La6InAl (P4/mmm) was studied in DFT (r2SCAN), where its reflectance (450 nm) equals 65 %, its reflectance (550 nm) equals 68 %, its reflectance (633 nm) equals 69 % and its reflectance (650 nm) equals 68 %.
Nd3B2N4 (Immm) was studied in DFT (r2SCAN), where its reflectance (450 nm) equals 24 %, its reflectance (550 nm) equals 21 %, its reflectance (633 nm) equals 22 % and its reflectance (650 nm) equals 21 %.
Within DFT (r2SCAN), Mg2 Ni2 Zn1 (Immm) is found to have a reflectance (450 nm) of 49 %, a reflectance (550 nm) of 59 %, a reflectance (633 nm) of 61 % and a reflectance (650 nm) of 62 %.
Within DFT (r2SCAN), Mg5 Rh4 Zn1 (P4/mmm) is found to have a reflectance (450 nm) of 54 %, a reflectance (550 nm) of 66 %, a reflectance (633 nm) of 69 % and a reflectance (650 nm) of 69 %.
Within DFT (r2SCAN), Y2Ga2Al (Immm) is found to have a reflectance (450 nm) of 47 %, a reflectance (550 nm) of 49 %, a reflectance (633 nm) of 50 % and a reflectance (650 nm) of 51 %.
Within DFT (r2SCAN), S4 Sb1 Y5 (Immm) is found to have a reflectance (450 nm) of 16 %, a reflectance (550 nm) of 24 %, a reflectance (633 nm) of 57 % and a reflectance (650 nm) of 62 %.
Ni6SiAs (P4/mmm) was studied in DFT (r2SCAN), where its reflectance (450 nm) equals 57 %, its reflectance (550 nm) equals 67 %, its reflectance (633 nm) equals 70 % and its reflectance (650 nm) equals 70 %.
Ba1 C2 Ru2 (Fddd) was studied in DFT (r2SCAN), where its reflectance (450 nm) equals 49 %, its reflectance (550 nm) equals 48 %, its reflectance (633 nm) equals 45 % and its reflectance (650 nm) equals 45 %.
Ge1 La2 Pd2 Sb1 (P-6m2) was studied in DFT (r2SCAN), where its reflectance (450 nm) equals 37 %, its reflectance (550 nm) equals 32 %, its reflectance (633 nm) equals 44 % and its reflectance (650 nm) equals 48 %.
Au1 Cu1 Ga1 Mg3 Y3 (P-6) was studied in DFT (r2SCAN), where its reflectance (450 nm) equals 57 %, its reflectance (550 nm) equals 66 %, its reflectance (633 nm) equals 62 % and its reflectance (650 nm) equals 61 %.
Within DFT (r2SCAN), La4Ag3Au2 (P-3m1) is found to have a reflectance (450 nm) of 50 %, a reflectance (550 nm) of 57 %, a reflectance (633 nm) of 66 % and a reflectance (650 nm) of 65 %.
As1 Ni2 Te2 (P6$_{3}$/mmc) was studied in r2SCAN+rVV10, where its reflectance (450 nm) equals 53 %, its reflectance (550 nm) equals 61 %, its reflectance (633 nm) equals 60 % and its reflectance (650 nm) equals 61 %.